DFT results

Crystal	Symmetry	Case	measured	Theory	Remark	Result
rock-salt TiC	Fm-3m	(110) surface, 19.9 Å film	TiC (Fm-3m): mean surface energy 1.19 J/m² (polycrystal)	vdW-DF	doubtful: it includes the strain energy of another functional's geometry	surface energy per unit area 3.59 J/m^2
PtF4	Fdd2	(010) surface, 9.6 Å film	-	rSCAN	-	workfunction 8.70 eV